First-principles data

When a cubic LaS(100)/monoclinic TiO(20-1) junction is calculated with r²SCAN+rVV10, the work of separation is 1.15 J/m², the shortest distance across is 2.64 Å and the contact potential is -0.478 eV.
We ran r²SCAN+rVV10 with HSE06 band edges on Fm-3m SrF2(111) on I4/mmm Ba2SnO4(001) and found that its valence offset (film less substrate) is -4.12 eV and its conduction offset (film less substrate) is 0.532 eV.
We ran r²SCAN+rVV10 on a tetragonal BaNb7O9(001)/B1 MgO(100) junction and found that its shortest distance across is 2.17 Å and its interface dipole is 0.192 eV.
When a cubic Li2S(110)/cubic InP(110) junction is calculated with r²SCAN+rVV10, the work of separation is 1.16 J/m², the shortest distance across is 2.52 Å and the interface dipole is -1.10 eV.
We ran r²SCAN+rVV10 on Pm-3m RuAl(110) on C2/c SrAl4O7(001) (remark: this method failed a lab check: work of separation) and found that its work of separation is 1.56 J/m².
When a cubic YH2(111)/cubic CoSi2(111) junction is calculated with r²SCAN+rVV10, the work of separation is 2.87 J/m², the shortest distance across is 2.95 Å and the contact potential is -2.38 eV.
We ran r²SCAN+rVV10 on a hexagonal TaS2(0001)/tetragonal TiAl(101) junction and found that its work of separation is 2.32 J/m², its shortest distance across is 2.37 Å and its contact potential is 1.69 eV.
When a hexagonal BaAg5(0001)/cubic NaBr(100) junction is calculated with r²SCAN+rVV10, the shortest distance across is 2.97 Å and the interface dipole is 0.933 eV.
We ran r²SCAN+rVV10 on R-3m RbDyS2(0001) on P42/nmc ZrO2(101) and found that its work of separation is 0.185 J/m², its shortest distance across is 3.04 Å and its interface dipole is -0.742 eV.
We ran GGA-PBEsol on Y3Zr3NiSb2 in P-62m and found that its density is 6.64 g/cm³, its energy above competing phases is 87 meV/atom and its states at Fermi level is 1.75 per eV per atom.
We ran r²SCAN+rVV10 with HSE06 band edges on the hexagonal ZnO(11-20)/anosovite-type Ta3N5(001) heterointerface, coincidence cell 2 and found that its valence offset (film less substrate) is -1.31 eV and its conduction offset (film less substrate) is -1.02 eV.
When Hf2V2C3 in R-3m is calculated with r²SCAN, the net magnetic moment is 0.00 μB/atom.
We ran HSE06 + SOC on the SiGe (84.375% Ge)–Si heterointerface, strained to Si0.25Ge0.75 (110) and found that its electron barrier from the first layer into the second is -0.505 eV, its hole barrier from the first layer into the second is 0.529 eV, its calculated first layer's gap is 0.885 eV and its calculated second layer's gap is 0.909 eV.
We ran r²SCAN+rVV10 on a rhombohedral CdCl2(0001)/orthorhombic K2S3(100) junction and found that its work of separation is 0.118 J/m², its shortest distance across is 3.27 Å and its interface dipole is -0.0744 eV.
We ran r²SCAN on TiNi4IrAl2 in I4/mmm and found that its shear modulus is 98 GPa and its Young's modulus is 255 GPa.
When the ZnS(110)–TiC interface is calculated with r²SCAN with HSE06 band edges (remark: this method failed a lab check: a barrier's change between two contacts on one III–V crystal; this method failed a lab check: a barrier's change between two nitrides or other such compounds on Si or Ge), the electron barrier is 1.28 eV and the hole barrier is 2.08 eV.